First-principles data

crystal  symmetry  case  functional  remark  result  experiment
CdI2-type nickel ditelluride  -  (10-10)-oriented surface, film thickness 9.9 Å  DFT-PBEsol  -  density of states within about 0.2 eV of the Fermi level 0.496 states/eV per atom  -
Ge3CSi12  R3  -  GFN1-xTB (tight binding)  -  density of states within about 0.4 eV of the Fermi level 0.242 states/eV per atom; energy of mixing from GeSi3 and CSi3 in the R-3 structure 41.64 meV/atom  -
HfZrSe6  Pm  -  PBE+D3(BJ)  -  formation energy -1.1 eV per atom  -
Co2Si-type dinickel germanide  -  (010)-oriented surface, film thickness 7.7 Å  DFT-PBE  -  mean distance to the nearest neighbour 2.386 Å; distance between the film's outermost nuclei 6.095 Å; shortest distance between two atoms 2.358 Å  -
rock-salt ScN  Fm-3m  (001) surface, 4.5 Å film  rev-vdW-DF2  -  ionization potential 3.7 eV  -
aluminum nitride  -  V_{N}^{0} center, 36-atom simulation cell  DFT-PBE  -  net spin moment of the cell 0.999 μB; largest spin moment on one atom 0.037 μB  -
CsKZnS2O6  R3m  -  DFT-PBEsol  -  density 3.936 g/cm³; mean distance to the nearest neighbour 1.856 Å; lattice constant a 5.358 Å; lattice constant c 20.24 Å; mean distance from Cs to its 16 nearest neighbours 3.291 Å; mean distance from K to its 16 nearest neighbours 3.235 Å  -
white tin (tin)  -  (110)-oriented surface, film thickness 10.5 Å  DFT (LDA)  doubtful  density of states within about 0.2 eV of the Fermi level 0.513 states/eV per atom  -
lanthanum lutetium oxide  P-3m1  V_{Lu}^{0} center, 30-atom simulation cell  DFT (r2SCAN)  -  net spin moment of the cell 3 μB; largest spin moment on one atom 0.291 μB  -
BiSbSTe2  R3m  -  DFT (LDA)  -  mean electron effective mass 0.25 electron masses  -
TiPt3  -  (111) slab, roughly 9 Å in thickness, outermost Pt sites occupied by Ni  DFT-PBEsol  -  density of states within about 0.2 eV of the Fermi level 0.618 states/eV per atom  -
rutile tungsten dioxide  P42/mnm  (110)-oriented surface, film thickness 7.0 Å  DFT-PBE  -  density of states within about 0.2 eV of the Fermi level 0.424 states/eV per atom  -
Sc2CO  R-3m  -  DFT (r2SCAN)  -  formation energy -2.2 eV per atom  -
SnSiO4  P-421m  (100)-oriented surface, film thickness 6.7 Å  HSE06@PBE  -  electron affinity 5.3 eV  -
HfTiC2  R-3m  Mg substituting for Ti, 1 in 7  PET-MAD-S 1.6 (machine-learned potential)  -  substitution energy 4.0 eV  -
AuCu  P-6m2  (11-20)-oriented surface, film thickness 8.6 Å  DFT-PBE  -  mean distance to the nearest neighbour 2.585 Å; distance between the film's outermost nuclei 7.151 Å; shortest distance between two atoms 2.540 Å  -
MoCrS4  P-6m2  neutral Cr-on-S antisite (next to 3 Cr), 24-atom cell, from the pure elements  MACE-MPA-0 (machine-learned potential)  doubtful: it includes the strain energy of another functional's geometry  formation energy 2.4 eV  -
Ga5As4Sb  Imm2  (100)-oriented surface, film thickness 6.1 Å  PBE0@PBE  -  electron affinity 4.3 eV  -
Mn3Ga  P63/mmc  (0001)-oriented surface, film thickness 4.0 Å  DFT (LDA)  -  density of states within about 0.2 eV of the Fermi level 1.172 states/eV per atom; spin polarisation near the Fermi level 25.42 %; largest spin moment on one atom 0.246 μB  -
TiW4  C2/m  (110)-oriented surface, film thickness 8.4 Å  PW91  -  surface energy 3.5 J/m²  -
Pb3S2Te  P-3m1  Se_{Te} center, 1 in every 4 substituted  PET-OMat-S (machine-learned potential)  -  substitution energy -0.3 eV  -
CaCdS2O8  Amm2  -  HSE06@PBE  -  calculated smallest direct gap 6.064 eV  -
GeSiS2Se2  C2  S_{Se}^{0} center, 30-atom simulation cell  DFT-PBEsol  -  calculated widest gap near the Fermi level 1.547 eV; calculated gap between filled and empty levels 1.547 eV  -
Cd2SSe  R3m  -  DFT (r2SCAN)  -  formation energy -0.8 eV per atom  -
PtNiSi2  Pmc21  Pt_{Ni}^{0} center, 32-atom cell, chemical potentials of the pure elements  PET-OMat-S (machine-learned potential)  -  formation energy -0.3 eV  -
Mo3Se2S4  P1  2D form, layer count 1  PBE+D3(BJ)  -  cleavage energy 0.5 J/m²  -
Ti3Co3Si2Ge  P-6  -  DFT-PBE  -  volume 13 Å³ per atom  -
Cr2CN  P-3m1  (0001)-oriented surface, film thickness 8.1 Å  DFT-PBE  -  work function 4.2 eV  -
wurtzite cadmium sulphide  P63mc  (10-10)-oriented surface, film thickness 3.6 Å  PBE0@PBE  -  calculated smallest direct gap 3.645 eV  bulk CdS (wurtzite, P63mc): band gap 2.45 eV (direct)
Cu2O  Pn-3m  -  revPBE  -  calculated widest gap near the Fermi level 0.599 eV; calculated gap between filled and empty levels 0.599 eV  band gap 2.1 eV (direct)
Y2Zn17  R-3m  -  DFT-PBEsol  -  density of states within about 0.4 eV of the Fermi level 0.239 states/eV per atom  -
diamond (carbon)  -  (110)-oriented surface, 6.3 Å slab, dangling bonds saturated with H  DFT-PBEsol  -  electron affinity 1.0 eV  -